ωB97M-V/SMD//B3LYP-D4 with no outer waters gives [NiI(H2O)5]⁺(aq) (octahedral, spin multiplicity 3) a Wiberg index W_Ni–I of 0.30, a smallest WBI between Ni and a coordinated water molecule of 0.14 and a largest Ni–water Wiberg bond order of 0.16.